r²SCAN predicts that Pr2MoC2 in #136 has a superconducting transition temperature for μ* = 0.10 without 4f moments of 3.0 K and a superconducting transition temperature for μ* = 0.16 without 4f moments of 0.88 K.
r²SCAN gives ErNiGa in #62 a superconducting transition temperature for μ* = 0.10 without 4f moments of 1.2 K and a superconducting transition temperature for μ* = 0.16 without 4f moments of 0.35 K.
r²SCAN predicts that Er5Si3 in #193 has a superconducting transition temperature for μ* = 0.10 without 4f moments of 0.00 K and a superconducting transition temperature for μ* = 0.16 without 4f moments of 0.00 K.